Computed values

r2SCAN gives Al1 Cu2 in P$\bar{6}$2m a magnetic moment per atom of 0.00 Bohr magnetons per atom.

r²SCAN+rVV10 predicts that O16 Pb1 Si4 Th3 in P1 has a calculated E$_{g}$ of 1.78 eV.

r2SCAN gives Nd2RhSn6 in I4mm a ρ$_{calc}$ of 7.93 g cm⁻³, an energy relative to competing phases of 57 meV atom⁻¹ and a total density of states (TDOS) at E$_{F}$ of 0.33 per eV per atom.

r²SCAN+rVV10 predicts that Cl2 Cr1 in P$\bar{4}$m2 has a layer exfoliation energy of 15.4 meV/Å².

drift-diffusion with HSE06 capture coefficients and radiative matrix elements gives calcium in Al$_{1}$Ga$_{18}$In$_{17}$N$_{36}$ of thickness 8 nm a log10 of the internal quantum efficiency (IQE) at 10 A/cm² of 1.89 %.

r2SCAN gives As2 Pd6 Si1 in P$\bar{6}$2m a ρ$_{calc}$ of 10.02 g cm⁻³, an energy relative to competing phases of -13 meV atom⁻¹, a cohesive energy E$_{c}$ of 4.40 eV/atom and a total density of states (TDOS) at E$_{F}$ of 0.46 per eV per atom.

r2SCAN gives interstitial O in Cs20K6Si6O25 in R3 an O binding energy (one added atom) of 1.38 eV, a ΔV on adding one O atom of 0.5 Å^3 and a change in total magnetization of the cell upon insertion of one O atom of 0.00 μ_B.

r²SCAN+rVV10 predicts that a (11$\bar{2}$2) slab of Al1 H1 K1 P1 in P3m1 has a surface energy per unit area of 0.72 J m-2.